YZnAl (P6₃/mmc, hexagonal), cell and coordinates from the r²SCAN meta-GGA / LAK / ballistic-limit conductance per cross-sectional area, current crossing the (0001) plane: 0.366 ×10¹⁵ S/m² / ballistic-limit conductance per cross-sectional area, current crossing the (101̄0) plane: 0.468 ×10¹⁵ S/m² / ballistic-limit conductance per cross-sectional area, current crossing the (112̄0) plane: 0.485 ×10¹⁵ S/m² / ballistic-limit conductance per cross-sectional area, current crossing the (101̄1) plane: 0.476 ×10¹⁵ S/m²
TaBe₃ (R3̄m, rhombohedral), cell and coordinates from the r²SCAN meta-GGA / r2SCAN / ballistic-limit conductance per cross-sectional area, current crossing the (0001) plane: 0.374 ×10¹⁵ S/m² / ballistic-limit conductance per cross-sectional area, current crossing the (101̄0) plane: 0.425 ×10¹⁵ S/m² / ballistic-limit conductance per cross-sectional area, current crossing the (112̄0) plane: 0.420 ×10¹⁵ S/m² / ballistic-limit conductance per cross-sectional area, current crossing the (101̄1) plane: 0.423 ×10¹⁵ S/m²
β1-Cu3Al (Fm-3m), r2SCAN structure / r2SCAN (remark: the lattice has imaginary phonons at 295 K in one or more functionals) / ballistic-limit conductance per cross-sectional area, current crossing the (001) plane: 1.04 ×10¹⁵ S/m² / ballistic-limit conductance per cross-sectional area, current crossing the (110) plane: 1.02 ×10¹⁵ S/m² / ballistic-limit conductance per cross-sectional area, current crossing the (111) plane: 1.08 ×10¹⁵ S/m²
Nb₃Si₂ (P4/mbm, tetragonal), cell and coordinates from the r²SCAN meta-GGA / PBEsol / ballistic-limit conductance per cross-sectional area, current crossing the (001) plane: 0.460 ×10¹⁵ S/m² / ballistic-limit conductance per cross-sectional area, current crossing the (100) plane: 0.674 ×10¹⁵ S/m² / ballistic-limit conductance per cross-sectional area, current crossing the (110) plane: 0.652 ×10¹⁵ S/m² / ballistic-limit conductance per cross-sectional area, current crossing the (101) plane: 0.518 ×10¹⁵ S/m² / ballistic-limit conductance per cross-sectional area, current crossing the (111) plane: 0.550 ×10¹⁵ S/m²
Pt₃Al (Pm3̄m, cubic), cell and coordinates from the r²SCAN meta-GGA / PBEsol (remark: the lattice has imaginary phonons at 295 K in one or more functionals) / ballistic-limit conductance per cross-sectional area, current crossing the (001) plane: 0.763 ×10¹⁵ S/m² / ballistic-limit conductance per cross-sectional area, current crossing the (110) plane: 0.735 ×10¹⁵ S/m² / ballistic-limit conductance per cross-sectional area, current crossing the (111) plane: 0.754 ×10¹⁵ S/m²
LuNi₂Ge₂ (I4/mmm, tetragonal) / RPBE (remark: not checked against measurements) / ballistic-limit conductance per cross-sectional area, current crossing the (001) plane: 0.753 ×10¹⁵ S/m² / ballistic-limit conductance per cross-sectional area, current crossing the (100) plane: 0.619 ×10¹⁵ S/m² / ballistic-limit conductance per cross-sectional area, current crossing the (110) plane: 0.601 ×10¹⁵ S/m² / ballistic-limit conductance per cross-sectional area, current crossing the (101) plane: 0.661 ×10¹⁵ S/m² / ballistic-limit conductance per cross-sectional area, current crossing the (111) plane: 0.625 ×10¹⁵ S/m² / ballistic conductance per area, mean over all planes: 0.678 ×10¹⁵ S/m²
Lu₃Os (Pnma, orthorhombic), r2SCAN cell and atomic positions, with b > a > c / PBEsol / ballistic-limit conductance per cross-sectional area, current crossing the (001) plane: 0.234 ×10¹⁵ S/m² / ballistic-limit conductance per cross-sectional area, current crossing the (100) plane: 0.222 ×10¹⁵ S/m² / ballistic-limit conductance per cross-sectional area, current crossing the (010) plane: 0.243 ×10¹⁵ S/m² / ballistic-limit conductance per cross-sectional area, current crossing the (110) plane: 0.231 ×10¹⁵ S/m² / ballistic-limit conductance per cross-sectional area, current crossing the (101) plane: 0.230 ×10¹⁵ S/m² / ballistic-limit conductance per cross-sectional area, current crossing the (011) plane: 0.231 ×10¹⁵ S/m²
CaPtAl (Pnma, orthorhombic), r2SCAN-optimized geometry with lattice parameters b < a < c / HSE06 / ballistic-limit conductance per cross-sectional area, current crossing the (111) plane: 0.547 ×10¹⁵ S/m²
LuPt₂B (P6₂22, hexagonal), cell and coordinates from the r²SCAN meta-GGA / PBEsol / ballistic-limit conductance per cross-sectional area, current crossing the (0001) plane: 0.133 ×10¹⁵ S/m² / ballistic-limit conductance per cross-sectional area, current crossing the (101̄0) plane: 0.121 ×10¹⁵ S/m² / ballistic-limit conductance per cross-sectional area, current crossing the (112̄0) plane: 0.119 ×10¹⁵ S/m² / ballistic-limit conductance per cross-sectional area, current crossing the (101̄1) plane: 0.131 ×10¹⁵ S/m²
Pd₃TlH (Pm3̄m, cubic), cell and coordinates from the r²SCAN meta-GGA / PBEsol / ballistic-limit conductance per cross-sectional area, current crossing the (001) plane: 0.156 ×10¹⁵ S/m² / ballistic-limit conductance per cross-sectional area, current crossing the (110) plane: 0.158 ×10¹⁵ S/m² / ballistic-limit conductance per cross-sectional area, current crossing the (111) plane: 0.159 ×10¹⁵ S/m²
La₄As₃ (I4̄3d, cubic), cell and coordinates from the r²SCAN meta-GGA / HSE06 (remark: without dispersion, so weakly bound layers or chains may lie too far apart) / ballistic-limit conductance per cross-sectional area, current crossing the (001) plane: 0.331 ×10¹⁵ S/m² / ballistic-limit conductance per cross-sectional area, current crossing the (110) plane: 0.323 ×10¹⁵ S/m² / ballistic-limit conductance per cross-sectional area, current crossing the (111) plane: 0.325 ×10¹⁵ S/m²
PdSbTe (P2₁3, cubic), cell and coordinates from the r²SCAN meta-GGA / LAK / ballistic-limit conductance per cross-sectional area, current crossing the (001) plane: 0.386 ×10¹⁵ S/m² / ballistic-limit conductance per cross-sectional area, current crossing the (110) plane: 0.350 ×10¹⁵ S/m² / ballistic-limit conductance per cross-sectional area, current crossing the (111) plane: 0.357 ×10¹⁵ S/m²
TlTe (I4/mcm, tetragonal), cell and coordinates from the r²SCAN meta-GGA / HSE06 (remark: without dispersion, so weakly bound layers or chains may lie too far apart) / ballistic-limit conductance per cross-sectional area, current crossing the (001) plane: 0.217 ×10¹⁵ S/m² / ballistic-limit conductance per cross-sectional area, current crossing the (100) plane: 0.0691 ×10¹⁵ S/m² / ballistic-limit conductance per cross-sectional area, current crossing the (110) plane: 0.0703 ×10¹⁵ S/m² / ballistic-limit conductance per cross-sectional area, current crossing the (101) plane: 0.200 ×10¹⁵ S/m² / ballistic-limit conductance per cross-sectional area, current crossing the (111) plane: 0.187 ×10¹⁵ S/m²
Cu2Cd Laves phase (P63/mmc) / HSE06 (remark: not checked against measurements) / ballistic-limit conductance per cross-sectional area, current crossing the (0001) plane: 0.674 ×10¹⁵ S/m² / ballistic-limit conductance per cross-sectional area, current crossing the (101̄0) plane: 0.837 ×10¹⁵ S/m² / ballistic-limit conductance per cross-sectional area, current crossing the (112̄0) plane: 0.861 ×10¹⁵ S/m² / ballistic-limit conductance per cross-sectional area, current crossing the (101̄1) plane: 0.816 ×10¹⁵ S/m² / ballistic conductance per area, mean over all planes: 0.804 ×10¹⁵ S/m²
LaRh₃ (P6₃/mmc, hexagonal), cell and coordinates from the r²SCAN meta-GGA / LAK / ballistic-limit conductance per cross-sectional area, current crossing the (0001) plane: 0.468 ×10¹⁵ S/m² / ballistic-limit conductance per cross-sectional area, current crossing the (101̄0) plane: 0.563 ×10¹⁵ S/m² / ballistic-limit conductance per cross-sectional area, current crossing the (112̄0) plane: 0.589 ×10¹⁵ S/m² / ballistic-limit conductance per cross-sectional area, current crossing the (101̄1) plane: 0.570 ×10¹⁵ S/m²
Heusler LuAu₂In, cell and coordinates from the r²SCAN meta-GGA / r2SCAN+SOC / ballistic-limit conductance per cross-sectional area, current crossing the (001) plane: 0.635 ×10¹⁵ S/m² / ballistic-limit conductance per cross-sectional area, current crossing the (110) plane: 0.645 ×10¹⁵ S/m² / ballistic-limit conductance per cross-sectional area, current crossing the (111) plane: 0.677 ×10¹⁵ S/m²
HfPtSi (Pnma, orthorhombic), r2SCAN-optimized geometry with lattice parameters b < a < c / r2SCAN (remark: its Fermi surface is small, so slight doping could change this greatly) / ballistic-limit conductance per cross-sectional area, current crossing the (001) plane: 0.0413 ×10¹⁵ S/m² / ballistic-limit conductance per cross-sectional area, current crossing the (100) plane: 0.0397 ×10¹⁵ S/m² / ballistic-limit conductance per cross-sectional area, current crossing the (010) plane: 0.0586 ×10¹⁵ S/m² / ballistic-limit conductance per cross-sectional area, current crossing the (110) plane: 0.0558 ×10¹⁵ S/m² / ballistic-limit conductance per cross-sectional area, current crossing the (101) plane: 0.0408 ×10¹⁵ S/m² / ballistic-limit conductance per cross-sectional area, current crossing the (011) plane: 0.0556 ×10¹⁵ S/m²
ScNiGa₂ (Cmcm, orthorhombic), at the r2SCAN equilibrium geometry, lattice constants ordered a < c < b / r2SCAN+SOC / ballistic-limit conductance per cross-sectional area, current crossing the (001) plane: 0.384 ×10¹⁵ S/m² / ballistic-limit conductance per cross-sectional area, current crossing the (100) plane: 0.580 ×10¹⁵ S/m² / ballistic-limit conductance per cross-sectional area, current crossing the (010) plane: 0.399 ×10¹⁵ S/m² / ballistic-limit conductance per cross-sectional area, current crossing the (110) plane: 0.563 ×10¹⁵ S/m² / ballistic-limit conductance per cross-sectional area, current crossing the (101) plane: 0.544 ×10¹⁵ S/m² / ballistic-limit conductance per cross-sectional area, current crossing the (011) plane: 0.433 ×10¹⁵ S/m²
hexagonal TaB₂, cell and coordinates from the r²SCAN meta-GGA / r2SCAN+SOC / ballistic-limit conductance per cross-sectional area, current crossing the (0001) plane: 1.30 ×10¹⁵ S/m² / ballistic-limit conductance per cross-sectional area, current crossing the (101̄0) plane: 1.24 ×10¹⁵ S/m² / ballistic-limit conductance per cross-sectional area, current crossing the (112̄0) plane: 1.25 ×10¹⁵ S/m² / ballistic-limit conductance per cross-sectional area, current crossing the (101̄1) plane: 1.26 ×10¹⁵ S/m²
Lu3Cu4Ge4 (Immm), r2SCAN structure, axes a < b < c / r2SCAN+SOC / ballistic-limit conductance per cross-sectional area, current crossing the (001) plane: 0.189 ×10¹⁵ S/m² / ballistic-limit conductance per cross-sectional area, current crossing the (100) plane: 0.298 ×10¹⁵ S/m² / ballistic-limit conductance per cross-sectional area, current crossing the (010) plane: 0.227 ×10¹⁵ S/m² / ballistic-limit conductance per cross-sectional area, current crossing the (110) plane: 0.295 ×10¹⁵ S/m² / ballistic-limit conductance per cross-sectional area, current crossing the (101) plane: 0.294 ×10¹⁵ S/m² / ballistic-limit conductance per cross-sectional area, current crossing the (011) plane: 0.230 ×10¹⁵ S/m²
NbNiTe₅ (Cmcm, orthorhombic), r²SCAN geometry, a < b < c setting / HSE06 (remark: without dispersion, so weakly bound layers or chains may lie too far apart) / ballistic-limit conductance per cross-sectional area, current crossing the (111) plane: 0.270 ×10¹⁵ S/m²
Rh7B3 (P63mc), r2SCAN structure / LAK / ballistic-limit conductance per cross-sectional area, current crossing the (0001) plane: 0.459 ×10¹⁵ S/m² / ballistic-limit conductance per cross-sectional area, current crossing the (101̄0) plane: 0.521 ×10¹⁵ S/m² / ballistic-limit conductance per cross-sectional area, current crossing the (112̄0) plane: 0.518 ×10¹⁵ S/m² / ballistic-limit conductance per cross-sectional area, current crossing the (101̄1) plane: 0.509 ×10¹⁵ S/m²
Al5Mo (R-3c), r2SCAN structure / PBEsol / ballistic-limit conductance per cross-sectional area, current crossing the (0001) plane: 0.378 ×10¹⁵ S/m² / ballistic-limit conductance per cross-sectional area, current crossing the (101̄0) plane: 0.346 ×10¹⁵ S/m² / ballistic-limit conductance per cross-sectional area, current crossing the (112̄0) plane: 0.342 ×10¹⁵ S/m² / ballistic-limit conductance per cross-sectional area, current crossing the (101̄1) plane: 0.348 ×10¹⁵ S/m²
LaCu₂ (P6/mmm, hexagonal), cell and coordinates from the r²SCAN meta-GGA / PBEsol / ballistic-limit conductance per cross-sectional area, current crossing the (0001) plane: 0.496 ×10¹⁵ S/m² / ballistic-limit conductance per cross-sectional area, current crossing the (101̄0) plane: 0.697 ×10¹⁵ S/m² / ballistic-limit conductance per cross-sectional area, current crossing the (112̄0) plane: 0.722 ×10¹⁵ S/m² / ballistic-limit conductance per cross-sectional area, current crossing the (101̄1) plane: 0.645 ×10¹⁵ S/m²